Relaxed structures from a DFT study of B on Si's site next to Ga on Si's site in SiC (P63mc)

They can include metastable forms and reference structures, such as a clean host or a free molecule. Learned potentials proposed many of the starting structures, and made any amorphous part.

A periodic cell (BC200GaSi198, charge -2), relaxed in HSE06:
400
Lattice="15.3638 0 0 -7.6819 13.3055 0 0 0 20.1123" pbc="T T T"
Si 0 0.001 0.002
Si 3.072 0.002 0.003
Si 6.145 0 0.002
Si 9.219 -0.001 0.002
Si 12.292 0.003 0.007
Si -1.536 2.662 0.006
Si 1.537 2.663 0.002
Si 4.607 2.662 0.003
Si 7.681 2.662 0.001
Si 10.757 2.661 0.007
Si -3.071 5.321 0.005
Si 0 5.321 0.005
Si 3.072 5.322 0.004
Si 6.145 5.322 0.002
Si 9.219 5.322 0.003
Si -4.61 7.983 0
Si -1.534 7.982 0.003
Si 1.536 7.982 0.005
Si 4.609 7.983 0.002
Si 7.682 7.984 0.002
Si -6.146 10.645 0.001
Si -3.072 10.644 0.002
Si 0.001 10.644 0.002
Si 3.073 10.645 0.003
Si 6.146 10.645 0.002
C 0.001 -0.001 1.882
C 3.072 0.003 1.887
C 6.145 0 1.885
C 12.292 0.004 1.891
C -1.533 2.662 1.886
C 1.538 2.663 1.881
C 4.607 2.661 1.887
C 7.68 2.662 1.882
C 10.757 2.66 1.89
C -3.071 5.323 1.886
C 0 5.321 1.886
C 3.072 5.322 1.887
C 6.145 5.322 1.886
C 9.219 5.322 1.886
C -4.611 7.985 1.881
C -1.532 7.983 1.884
C 1.535 7.982 1.889
C 4.609 7.984 1.886
C 7.682 7.984 1.886
C -6.146 10.645 1.884
C -3.072 10.645 1.885
C 0.001 10.644 1.886
C 3.073 10.645 1.888
C 6.146 10.645 1.886
C 1.537 13.304 1.883
Si 0.004 1.776 2.522
Si 3.066 1.778 2.528
Si 6.144 1.775 2.519
Si 9.217 1.773 2.516
Si 12.3 1.781 2.538
Si -1.534 4.433 2.533
Si 1.533 4.433 2.527
Si 4.607 4.435 2.52
Si 7.683 4.435 2.519
Si 10.758 4.435 2.526
Si -3.072 7.099 2.515
Si -0.001 7.088 2.53
Si 3.072 7.095 2.52
Si 6.145 7.096 2.518
Si 9.22 7.096 2.518
Si -4.609 9.757 2.517
Si -1.536 9.755 2.519
Si 1.536 9.756 2.521
Si 4.609 9.758 2.519
Si 7.682 9.758 2.518
Si -6.146 12.42 2.518
Si -3.074 12.42 2.519
Si 0 12.418 2.518
Si 3.075 12.422 2.522
Si 6.147 12.422 2.521
C 0.012 1.77 4.392
C 3.064 1.78 4.417
C 6.141 1.775 4.407
C 9.21 1.77 4.393
C 12.306 1.785 4.426
C -1.535 4.435 4.41
C 1.536 4.434 4.408
C 4.609 4.436 4.407
C 7.682 4.435 4.407
C 10.756 4.436 4.408
C -3.073 7.108 4.39
C 0 7.083 4.42
C 3.073 7.096 4.408
C 6.146 7.097 4.407
C 9.218 7.097 4.407
C -4.61 9.76 4.404
C -1.535 9.757 4.407
C 1.537 9.755 4.41
C 4.61 9.758 4.408
C 7.682 9.758 4.407
C -6.144 12.417 4.405
C -3.075 12.42 4.407
C -0.002 12.417 4.406
C 3.076 12.422 4.41
C 6.147 12.42 4.408
Si 0.004 0.008 5.034
Si 3.068 0.007 5.034
Si 6.144 0.001 5.03
Si 9.217 0.002 5.032
Si 12.297 0.015 5.041
Si 4.601 2.661 5.035
Si 7.681 2.659 5.031
Si 10.75 2.656 5.044
Si -3.068 5.333 5.04
Si 3.066 5.318 5.034
Si 6.145 5.32 5.031
Si 9.225 5.319 5.035
Si -4.605 7.984 5.03
Si -1.535 7.977 5.035
Si 1.531 7.975 5.037
Si 4.607 7.983 5.031
Si 7.684 7.983 5.031
Si -6.145 10.647 5.03
Si -3.073 10.644 5.03
Si -0.001 10.643 5.031
Si 3.073 10.647 5.032
Si 6.146 10.649 5.031
Si -1.498 2.67 5.09
Si 1.517 2.671 5.075
Si -0.004 5.295 5.08
C 3.064 0.012 6.916
C 6.141 0 6.915
C 12.305 0.021 6.92
C 10.676 2.615 6.883
C -1.332 2.676 6.928
C 4.591 2.665 6.917
C 7.66 2.663 6.915
C 3.073 5.323 6.914
C 6.143 5.324 6.915
C 9.219 5.323 6.916
C -3.074 5.425 6.877
C -4.619 7.999 6.914
C -1.522 7.981 6.917
C 1.532 7.967 6.918
C 4.609 7.983 6.915
C 7.68 7.984 6.915
C -6.146 10.645 6.914
C -3.074 10.645 6.914
C 0 10.641 6.916
C 3.075 10.645 6.917
C 6.146 10.646 6.915
C -7.67 13.29 6.913
C 1.529 13.291 6.916
C 1.461 2.715 6.953
C 0 5.207 6.955
Si 1.515 0.929 7.536
Si 4.601 0.892 7.539
Si 7.681 0.888 7.539
Si 10.749 0.898 7.533
Si 13.871 0.942 7.531
B 0.015 3.525 7.523
Si 3.027 3.546 7.538
Si 6.13 3.546 7.54
Si 9.221 3.535 7.534
Ga 12.346 3.54 7.539
Si -1.521 6.171 7.53
Si 1.505 6.163 7.538
Si 4.602 6.206 7.541
Si 7.686 6.205 7.541
Si 10.771 6.215 7.533
Si -3.067 8.861 7.538
Si 0 8.863 7.539
Si 3.067 8.863 7.541
Si 6.144 8.872 7.541
Si 9.219 8.875 7.541
Si -4.613 11.54 7.54
Si -1.537 11.53 7.54
Si 1.534 11.529 7.541
Si 7.686 11.537 7.54
Si 4.615 11.55 7.541
C 0 3.543 9.316
C 1.535 0.886 9.432
C 4.608 0.887 9.434
C 7.681 0.887 9.434
C 10.754 0.889 9.434
C 13.832 0.889 9.433
C 3.072 3.55 9.433
C 6.143 3.548 9.435
C 9.218 3.546 9.434
C -1.54 6.206 9.432
C 1.537 6.207 9.432
C 4.608 6.209 9.435
C 7.681 6.209 9.435
C 10.756 6.21 9.434
C -3.072 8.87 9.433
C 0 8.869 9.434
C 3.072 8.87 9.434
C 6.145 8.871 9.435
C 9.218 8.871 9.435
C -4.609 11.532 9.434
C -1.537 11.531 9.434
C 1.536 11.531 9.435
C 4.609 11.533 9.435
C 7.683 11.531 9.435
C 12.291 3.549 9.546
Si -0.003 0.009 10.047
Si 3.065 0.005 10.047
Si 9.223 0.004 10.05
Si 12.298 0.012 10.042
Si -1.517 2.683 10.023
Si 1.503 2.678 10.01
Si 4.601 2.665 10.048
Si 7.685 2.664 10.05
Si -0.005 5.284 10.004
Si 3.066 5.319 10.047
Si 9.225 5.319 10.046
Si -4.607 7.977 10.05
Si -1.537 7.969 10.046
Si 1.534 7.973 10.047
Si -3.074 10.642 10.05
Si 3.074 10.645 10.05
Si 6.144 0.002 10.05
Si 10.769 2.669 10.063
Si 6.145 5.322 10.05
Si 12.295 5.309 10.061
Si 4.608 7.982 10.051
Si 7.683 7.983 10.051
Si -6.147 10.646 10.051
Si 0 10.641 10.051
Si 6.146 10.648 10.051
C 0.002 -0.001 11.941
C 3.072 0 11.939
C 6.145 0 11.941
C 9.217 -0.001 11.942
C 12.292 0.002 11.938
C -1.521 2.659 11.941
C 1.532 2.663 11.924
C 4.608 2.661 11.939
C 7.68 2.66 11.942
C -0.001 5.314 11.921
C 3.073 5.322 11.94
C 6.145 5.322 11.941
C 9.219 5.322 11.941
C -4.609 7.985 11.943
C -1.537 7.983 11.94
C 1.536 7.982 11.939
C 4.609 7.983 11.941
C 7.682 7.983 11.942
C -6.145 10.645 11.942
C -3.073 10.644 11.941
C 0 10.644 11.941
C 3.073 10.645 11.941
C 6.145 10.645 11.941
C 10.745 2.656 11.959
C -3.073 5.334 11.959
Si 0.002 1.778 12.563
Si 3.064 1.779 12.555
Si 6.143 1.775 12.565
Si 9.218 1.773 12.573
Si 12.299 1.781 12.559
Si -1.534 4.432 12.559
Si 1.53 4.432 12.555
Si 4.607 4.435 12.564
Si 7.684 4.435 12.566
Si 10.758 4.434 12.569
Si -3.072 7.097 12.572
Si -0.002 7.085 12.554
Si 3.071 7.094 12.564
Si 6.145 7.096 12.566
Si 9.22 7.095 12.566
Si -4.609 9.757 12.566
Si -1.536 9.754 12.565
Si 1.536 9.755 12.564
Si 4.609 9.758 12.566
Si 7.682 9.758 12.566
Si -6.147 12.421 12.565
Si -3.075 12.419 12.565
Si 0 12.418 12.566
Si 3.075 12.422 12.564
Si 6.146 12.423 12.564
C 0.003 1.773 14.463
C 3.071 1.775 14.456
C 6.144 1.774 14.461
C 9.215 1.772 14.468
C 12.293 1.775 14.46
C -1.535 4.435 14.461
C 1.536 4.435 14.456
C 4.609 4.435 14.46
C 7.682 4.435 14.462
C 10.754 4.436 14.466
C -3.073 7.1 14.468
C 0 7.094 14.455
C 3.073 7.096 14.46
C 6.145 7.096 14.462
C 9.218 7.096 14.462
C -4.609 9.758 14.462
C -1.536 9.757 14.461
C 1.536 9.757 14.46
C 4.609 9.757 14.461
C 7.682 9.758 14.462
C -6.145 12.418 14.461
C -3.073 12.419 14.461
C -0.001 12.418 14.462
C 3.073 12.419 14.461
C 6.146 12.419 14.461
Si 0.001 0.002 15.08
Si 3.072 0.002 15.078
Si 6.145 0 15.08
Si 9.218 0 15.083
Si 12.292 0.002 15.08
Si -1.534 2.661 15.078
Si 1.536 2.662 15.079
Si 4.607 2.661 15.078
Si 7.681 2.661 15.083
Si 10.756 2.66 15.08
Si -3.071 5.322 15.08
Si 0 5.321 15.078
Si 3.07 5.321 15.078
Si 6.145 5.321 15.081
Si 9.219 5.322 15.082
Si -4.609 7.984 15.083
Si -1.535 7.982 15.08
Si 1.535 7.981 15.078
Si 4.608 7.983 15.081
Si 7.682 7.983 15.081
Si -6.145 10.645 15.081
Si -3.073 10.645 15.08
Si 0 10.644 15.08
Si 3.073 10.645 15.08
Si 6.145 10.646 15.081
C 0 0 16.969
C 3.073 0.001 16.967
C 6.145 0 16.969
C 9.219 -0.001 16.971
C 12.291 0 16.969
C -1.536 2.661 16.968
C 1.537 2.662 16.968
C 4.609 2.661 16.967
C 7.681 2.662 16.971
C 10.755 2.661 16.97
C -3.072 5.322 16.969
C 0.001 5.322 16.968
C 3.072 5.322 16.967
C 6.145 5.322 16.969
C 9.218 5.322 16.97
C -4.61 7.984 16.971
C -1.535 7.983 16.969
C 1.536 7.983 16.967
C 4.609 7.983 16.969
C 7.681 7.983 16.969
C -6.146 10.645 16.969
C -3.073 10.645 16.969
C 0 10.644 16.969
C 3.073 10.644 16.969
C 6.145 10.645 16.969
Si 1.536 0.888 17.598
Si 4.609 0.888 17.598
Si 7.682 0.887 17.599
Si 10.756 0.888 17.6
Si 13.828 0.888 17.599
Si 0 3.548 17.598
Si 3.072 3.549 17.598
Si 6.144 3.548 17.599
Si 9.219 3.548 17.6
Si 12.292 3.548 17.599
Si -1.536 6.208 17.599
Si 1.536 6.209 17.598
Si 4.608 6.209 17.598
Si 7.682 6.209 17.599
Si 10.756 6.209 17.599
Si -3.072 8.87 17.598
Si 0.001 8.87 17.598
Si 3.072 8.87 17.598
Si 6.145 8.871 17.598
Si 9.218 8.871 17.598
Si -4.609 11.532 17.598
Si -1.536 11.531 17.598
Si 1.537 11.531 17.599
Si 4.609 11.533 17.599
Si 7.682 11.532 17.598
C 1.537 0.888 19.489
C 4.609 0.888 19.49
C 7.682 0.887 19.49
C 10.755 0.887 19.491
C 13.828 0.888 19.49
C 0 3.549 19.489
C 3.073 3.549 19.489
C 6.144 3.548 19.49
C 9.219 3.548 19.491
C 12.292 3.548 19.49
C -1.536 6.209 19.49
C 1.536 6.209 19.49
C 4.609 6.21 19.49
C 7.682 6.209 19.491
C 10.755 6.209 19.49
C -3.072 8.87 19.49
C 0.001 8.871 19.489
C 3.072 8.87 19.491
C 6.145 8.871 19.49
C 9.218 8.871 19.489
C -4.609 11.532 19.49
C -1.536 11.532 19.49
C 1.537 11.531 19.49
C 4.609 11.533 19.492
C 7.682 11.531 19.489

A periodic cell (BC200GaSi198), relaxed in DD-r2SCAN (15.1% exact exchange):
400
Lattice="15.3472 0 0 -7.6736 13.291 0 0 0 20.0951" pbc="T T T"
Si 9.207 0 0.001
Si 12.277 -0.001 0.002
Si 4.603 2.653 0
Si 10.743 2.659 -0.001
Si 3.071 5.314 0
Si 6.139 5.316 -0.001
Si 1.537 7.973 -0.001
Si 4.606 7.974 0
Si 7.676 7.977 -0.001
Si -6.115 10.626 0.04
Si -3.113 10.605 0.007
Si -0.013 10.627 0.007
Si 3.067 10.632 0.003
Si 6.145 10.632 0.007
Si -7.673 13.289 0.002
C 2.977 0.032 1.84
C 6.219 0.021 1.844
C 10.775 7.913 1.841
C 12.277 -0.001 1.886
C 1.526 2.665 1.881
C 4.603 2.652 1.885
C 7.685 2.669 1.881
C 10.745 2.663 1.884
C 13.811 2.658 1.882
C -3.066 5.316 1.88
C 0.004 5.313 1.882
C 3.073 5.315 1.884
C 6.14 5.319 1.884
C 9.223 5.334 1.88
C -1.514 7.952 1.877
C 1.541 7.973 1.884
C 4.608 7.975 1.884
C 7.674 7.983 1.883
C -3.238 10.34 1.882
C -6.042 10.587 1.939
C -0.033 10.624 1.891
C 3.066 10.631 1.886
C 6.155 10.631 1.89
C 1.549 13.288 1.885
C 7.658 13.282 1.885
Si 0.001 1.768 2.514
Si 3.056 1.769 2.509
Si 6.142 1.769 2.513
Si 9.212 1.77 2.513
Si 12.278 1.771 2.513
Si -1.526 4.429 2.515
Si 1.538 4.43 2.514
Si 4.605 4.426 2.513
Si 7.672 4.442 2.517
Si 10.748 4.435 2.515
Si -3.037 7.097 2.523
Si 0.018 7.081 2.515
Si 3.075 7.088 2.514
Si 6.139 7.093 2.515
Si 9.196 7.126 2.528
Si -1.572 9.718 2.537
Si 1.523 9.744 2.516
Si 4.61 9.747 2.515
Si 7.71 9.754 2.526
Si -6.143 12.406 2.518
Ga -3.094 12.448 2.547
Si 0.007 12.408 2.511
Si 3.073 12.405 2.514
Si 6.134 12.404 2.515
B -4.632 9.995 2.616
C -4.614 9.78 4.283
C -0.002 1.775 4.403
C 3.068 1.768 4.402
C 6.139 1.768 4.403
C 9.209 1.773 4.403
C 12.277 1.774 4.403
C -1.534 4.434 4.403
C 1.536 4.429 4.403
C 4.606 4.429 4.403
C 7.675 4.434 4.402
C 10.744 4.435 4.402
C -3.065 7.096 4.399
C 0.003 7.088 4.404
C 3.071 7.088 4.403
C 6.14 7.09 4.403
C 9.207 7.099 4.4
C -1.538 9.744 4.414
C 1.533 9.746 4.404
C 4.603 9.747 4.404
C 7.669 9.748 4.41
C -6.144 12.415 4.406
C 0 12.404 4.404
C 3.069 12.406 4.404
C 6.136 12.407 4.405
C -3.073 12.401 4.506
Si -0.002 0.002 5.026
Si 9.207 0 5.025
Si 12.276 0.001 5.025
Si -1.536 2.66 5.024
Si 1.536 2.655 5.024
Si 4.603 2.653 5.022
Si 7.673 2.656 5.023
Si 10.743 2.66 5.024
Si -3.069 5.322 5.023
Si 0.003 5.316 5.026
Si 3.071 5.315 5.024
Si 6.138 5.317 5.025
Si 9.211 5.323 5.022
Si -4.602 8.013 4.976
Si -1.531 7.976 5.031
Si 1.537 7.975 5.026
Si 4.604 7.976 5.025
Si 7.67 7.981 5.028
Si -6.133 10.635 5.002
Si -3.084 10.628 5.022
Si -0.002 10.634 5.024
Si 3.068 10.633 5.024
Si 6.137 10.635 5.025
Si -4.607 13.286 5.045
Si -1.535 13.283 5.041
C -0.003 0.003 6.91
C 3.06 0.005 6.927
C 6.145 0.004 6.924
C 9.208 0.002 6.909
C 12.276 0.002 6.909
C -1.536 2.661 6.908
C 1.533 2.659 6.909
C 4.604 2.657 6.908
C 7.674 2.66 6.908
C 10.742 2.661 6.907
C -3.069 5.321 6.905
C 0.001 5.317 6.909
C 3.07 5.316 6.908
C 6.139 5.317 6.908
C 9.208 5.321 6.903
C -4.604 7.99 6.878
C -1.533 7.973 6.911
C 1.535 7.975 6.909
C 4.604 7.975 6.909
C 7.673 7.976 6.909
C -6.135 10.634 6.895
C -3.076 10.62 6.912
C -0.001 10.633 6.909
C 3.068 10.634 6.908
C 6.137 10.634 6.908
Si 1.531 0.888 7.545
Si 4.603 0.886 7.541
Si 7.676 0.888 7.543
Si 10.742 0.888 7.537
Si 13.811 0.887 7.537
Si 0 3.545 7.537
Si 3.069 3.543 7.537
Si 6.138 3.544 7.536
Si 9.208 3.548 7.534
Si 12.277 3.547 7.535
Si -1.533 6.203 7.537
Si 1.536 6.203 7.537
Si 4.604 6.203 7.537
Si 7.673 6.205 7.535
Si 10.743 6.214 7.521
Si -3.071 8.86 7.536
Si 0 8.862 7.538
Si 3.069 8.862 7.537
Si 6.138 8.863 7.537
Si 9.21 8.866 7.527
Si -4.606 11.518 7.537
Si -1.539 11.517 7.535
Si 1.533 11.52 7.537
Si 4.603 11.52 7.537
Si 7.675 11.519 7.53
C 1.531 0.888 9.433
C 4.604 0.887 9.431
C 7.676 0.888 9.432
C 10.742 0.888 9.427
C 13.811 0.887 9.427
C -0.001 3.545 9.427
C 3.069 3.544 9.427
C 6.139 3.545 9.427
C 9.208 3.547 9.425
C 12.277 3.546 9.425
C -1.534 6.202 9.426
C 1.535 6.203 9.427
C 4.604 6.203 9.427
C 7.673 6.204 9.425
C 10.743 6.208 9.416
C -3.07 8.858 9.427
C 0 8.861 9.427
C 3.069 8.861 9.427
C 6.138 8.862 9.426
C 9.209 8.862 9.42
C -4.605 11.519 9.428
C -1.537 11.518 9.427
C 1.534 11.52 9.427
C 4.603 11.52 9.427
C 7.674 11.519 9.423
Si 3.068 0 10.048
Si 6.139 0 10.048
Si 9.208 0.001 10.049
Si 12.277 0.001 10.048
Si 15.345 0 10.048
Si -1.536 2.659 10.047
Si 1.534 2.659 10.049
Si 4.604 2.658 10.049
Si 7.674 2.66 10.048
Si 10.742 2.66 10.046
Si -3.071 5.319 10.043
Si 0 5.317 10.047
Si 3.07 5.317 10.047
Si 6.139 5.317 10.047
Si 9.209 5.319 10.042
Si -4.605 7.976 10.045
Si -1.535 7.975 10.047
Si 1.535 7.975 10.048
Si 4.604 7.975 10.047
Si 7.674 7.976 10.044
Si -6.139 10.633 10.045
Si -3.071 10.632 10.046
Si -0.001 10.633 10.047
Si 3.069 10.634 10.048
Si 6.139 10.634 10.046
C 3.069 0 11.932
C 6.139 0 11.932
C 9.208 0 11.933
C 12.277 0 11.932
C 15.345 -0.001 11.932
C -1.536 2.658 11.931
C 1.534 2.659 11.933
C 4.604 2.659 11.933
C 7.673 2.659 11.932
C 10.742 2.659 11.93
C -3.071 5.317 11.928
C 0 5.317 11.93
C 3.07 5.317 11.932
C 6.139 5.317 11.931
C 9.209 5.318 11.928
C -4.605 7.975 11.929
C -1.535 7.975 11.931
C 1.535 7.975 11.932
C 4.604 7.975 11.932
C 7.673 7.975 11.929
C -6.14 10.633 11.93
C -3.07 10.632 11.931
C 0 10.633 11.932
C 3.069 10.633 11.933
C 6.138 10.633 11.931
Si -0.001 1.772 12.56
Si 3.069 1.772 12.56
Si 6.139 1.771 12.561
Si 9.208 1.772 12.56
Si 12.277 1.772 12.559
Si -1.535 4.431 12.557
Si 1.535 4.431 12.559
Si 4.604 4.43 12.56
Si 7.674 4.431 12.558
Si 10.742 4.431 12.557
Si -3.07 7.089 12.556
Si 0.001 7.089 12.558
Si 3.07 7.089 12.56
Si 6.139 7.089 12.559
Si 9.207 7.089 12.557
Si -4.605 9.747 12.558
Si -1.535 9.747 12.559
Si 1.534 9.747 12.561
Si 4.604 9.747 12.561
Si 7.673 9.747 12.559
Si -6.14 12.405 12.559
Si -3.07 12.405 12.559
Si -0.001 12.405 12.561
Si 3.069 12.405 12.561
Si 6.138 12.405 12.56
C 3.069 1.772 14.45
C 9.208 1.772 14.45
C 12.277 1.771 14.45
C -1.535 4.43 14.448
C 1.535 4.431 14.448
C 7.673 4.431 14.448
C 10.743 4.43 14.448
C -3.07 7.088 14.447
C 0.002 7.088 14.447
C 6.139 7.089 14.45
C 9.207 7.088 14.447
C -4.605 9.747 14.448
C -1.535 9.747 14.449
C 7.672 9.747 14.45
C -6.14 12.404 14.449
C -3.07 12.405 14.449
C -0.001 1.771 14.45
C 6.139 1.77 14.452
C 4.604 4.43 14.45
C 3.07 7.089 14.45
C 1.534 9.747 14.453
C 4.604 9.747 14.452
C -0.001 12.404 14.452
C 3.069 12.404 14.45
C 6.137 12.404 14.45
Si 3.069 -0.001 15.071
Si 12.277 -0.001 15.071
Si -1.535 2.657 15.069
Si 1.535 2.658 15.069
Si 4.604 2.657 15.071
Si 7.673 2.658 15.069
Si 10.743 2.658 15.069
Si -3.069 5.316 15.066
Si 0.001 5.316 15.068
Si 3.07 5.316 15.07
Si 6.139 5.316 15.07
Si 9.208 5.317 15.067
Si -1.533 7.973 15.065
Si 1.535 7.974 15.07
Si 4.604 7.975 15.071
Si 7.673 7.975 15.07
Si 10.741 7.975 15.064
Si -6.14 10.633 15.07
Si -3.07 10.633 15.068
Si -0.002 10.633 15.074
Si 3.069 10.633 15.073
Si 6.139 10.633 15.074
Si -1.536 13.288 15.074
Si 1.535 13.29 15.07
Si 7.672 13.288 15.071
C -1.531 7.971 16.947
C 10.741 7.974 16.949
C 3.067 -0.001 16.954
C -1.535 2.657 16.954
C 1.534 2.659 16.95
C 4.604 2.657 16.955
C 7.674 2.659 16.952
C 10.743 2.658 16.954
C -3.069 5.315 16.952
C 0.001 5.315 16.952
C 3.07 5.315 16.955
C 6.139 5.316 16.955
C 9.208 5.316 16.953
C 1.536 7.974 16.955
C 4.605 7.974 16.956
C 7.674 7.975 16.955
C -6.14 10.632 16.953
C -3.073 10.631 16.951
C -0.004 10.632 16.961
C 3.068 10.633 16.958
C 6.141 10.633 16.961
C -1.536 13.286 16.961
C 1.536 13.289 16.953
C 4.603 13.29 16.956
C 7.671 13.286 16.955
Si 1.529 0.887 17.578
Si 4.602 0.884 17.586
Si 7.676 0.886 17.579
Si 10.743 0.885 17.583
Si 13.812 0.884 17.584
Si 0 3.543 17.581
Si 3.069 3.543 17.583
Si 6.138 3.543 17.583
Si 9.208 3.544 17.581
Si 12.278 3.543 17.581
Si -1.533 6.2 17.577
Si 1.536 6.201 17.582
Si 4.604 6.202 17.584
Si 7.673 6.203 17.582
Si 10.744 6.203 17.573
Si -3.065 8.856 17.564
Si 0.001 8.859 17.582
Si 3.07 8.86 17.584
Si 6.139 8.861 17.585
Si 9.208 8.864 17.581
Si -4.608 11.517 17.583
Si -1.544 11.513 17.595
Si 1.532 11.518 17.587
Si 4.604 11.518 17.587
Si 7.679 11.515 17.595
C -3.063 8.843 19.446
C 1.523 0.891 19.457
C 4.601 0.883 19.474
C 7.679 0.887 19.46
C 10.743 0.886 19.474
C 13.811 0.884 19.474
C -0.001 3.545 19.471
C 3.069 3.543 19.474
C 6.139 3.544 19.474
C 9.21 3.547 19.473
C 12.278 3.544 19.472
C -1.532 6.198 19.469
C 1.536 6.201 19.473
C 4.605 6.202 19.474
C 7.674 6.205 19.474
C 10.745 6.199 19.469
C 0.001 8.857 19.473
C 3.071 8.86 19.475
C 6.141 8.861 19.476
C 9.212 8.863 19.473
C -4.611 11.52 19.47
C -1.558 11.503 19.497
C 1.527 11.516 19.479
C 4.605 11.517 19.479
C 7.686 11.51 19.493
Si 3.053 0.006 20.089
Si 6.143 0 20.092
Si -1.533 2.656 20.093
Si 1.532 2.656 20.091
Si 7.673 2.657 20.09
Si -3.065 5.317 20.091
Si 0.004 5.313 20.092
Si 9.208 5.321 20.09
Si -4.597 7.99 20.067
Si -1.529 7.968 20.086
